DFT results

Crystal; Symmetry; Functional; Calculated bandgap [eV]
PbSnO₄; P3₁21, no. 152; HSE06; 2.24